1. detachment of the C(CHCH₃)CHCHCHCH ring from Mo(cyclo[C(CHCH₃)CHCHCHCH])* on Mo(110), with both the ring and Mo remaining adsorbed: rev-vdW-DF2 (remark: this method missed its lab check; an adsorbate's ring lies on the surface, and has nearly left its metal) activation energy (E_a) relative to the adsorbed reactant state 0.18 eV
2. CH₃CH₂OH* → CH₃CH₂O* + H* step on an Rh(111) slab with 2.5 Me-amd per nm² already adsorbed, 1.57 nm² cell, Me-amd: N,N'-dimethylacetamidinate: harmonic transition-state theory on r2SCAN+rVV10//rev-vdW-DF2 (remark: the same calculation in rev-vdW-DF2 missed its lab check on clean surfaces' barriers; the slab's lower magnetic state isn't used) log10 of the forward rate constant in s⁻¹ at 200 °C 6.8, log10 of the forward rate constant in s⁻¹ at 300 °C 7.7, log10 of the forward rate constant in s⁻¹ at 400 °C 8.4, log10 of the backward rate constant in site⁻¹ s⁻¹ at 300 °C and unit coverages 5.1
3. OH-terminated amorphous HfO₂ (6.7 OH nm⁻²), O atom (bonded to H and C, and to Hf of the surface) of intact adsorbed tBuOH, coverage 0.84 per nm²: r2SCAN ΔSCF on r2SCAN+rVV10 geometries (remark: not checked against measurements; one small patch, and a learned potential made the glass) core-level O 1s binding-energy shift (relative to O bonded to H and C in gaseous tBuOH) -0.30 eV, initial-state part of the O 1s shift (relative to O bonded to H and C in gaseous tBuOH) 1.30 eV, final-state (screening) part of the O 1s shift (relative to O bonded to H and C in gaseous tBuOH) -1.60 eV
4. α-Al₂O₃ in R3̄c, Hf on the Al site paired with Ca on the Al site (Hf_Al–Ca_Al), charge +1, spin 1/2, about C1 symmetry, nucleus: O with 3 Al at 1.86 to 1.94 Å, 1 O at 2.12 Å and 1 Ca at 2.13 Å, 2.12 Å from the atom with the most spin: HSE06 isotropic part of the ¹⁷O hyperfine tensor -71.7 MHz, anisotropic ¹⁷O hyperfine coupling constant b (A∥ = a + 2b) -73.0 MHz, quadrupolar coupling constant χ of oxygen-17 -6.75 MHz, electric field gradient asymmetry parameter 0.26, atomic spin population (Voronoi partitioning) 0.436 electrons, s-orbital spin population in the atom's PAW sphere 0.012 electrons
5. α-cristobalite SiO2(101) with 4.9 single silanols per nm², reaction O-Fe(C5H5)* + H2O → O-Fe(OH)* + CpH (co-reactant's ligand exchange; following O-H* + FeCp2 → O-Fe(C5H5)* + CpH; the grafted Fe is bonded to one O and one OH of the surface), 1.63 nm² cell: transition-state theory on r2SCAN+rVV10 (remark: this method missed its lab check on barriers; the products lie above the transition state) log10 k (s⁻¹) for barrier crossing starting from an intermediate, 400 °C 7.4
6. Nb in Im3̄m, substitutional Ti on the Nb site at the 1/2⟨111⟩ edge dislocation, Burgers vector 1/2⟨111⟩, line along ⟨112⟩, glide plane (110), one defect per 8.0 Å of line: PBEsol d_NN(Ti) in the bulk 2.84 angstrom, Löwdin charge of Ti in the bulk 0.40 e
7. amorphous indium gallium zinc oxide with an atomic ratio of In:Ga:Zn = 1:3:6, Ga atom (bonded to 4 O; 3.54 Å from the defect) at an O vacancy holding one H (charge -1; as H on metal; the missing O was bonded to 4 Zn; nearest metals Zn at 1.6 Å, Zn at 1.8 Å, Zn at 1.8 Å, Zn at 2.3 Å and Zn at 3.1 Å): LAK on r2SCAN geometries (remark: such values missed their lab check; a learned potential made the glass; metals trap two of the electrons, and in HSE06 such forms are almost never as stable as charge +1) ⁷¹Ga quadrupolar coupling constant C_Q -7.2 MHz
8. monoclinic ZrO2 in P21/c, Ir on Zr's site, charge +1, spin 1, about C1 symmetry, nucleus: Zr with 7 O at 2.02 to 2.37 Å, 3.43 Å from the atom with the most spin: DD-PBE0 on HSE06 geometries (remark: hardly checked against measurements for such a metal; the ground state is unsure; the isotropic part lacks core polarization) anisotropic component (A∥ − A_iso)/2 of the ⁹¹Zr hyperfine tensor -0.77 MHz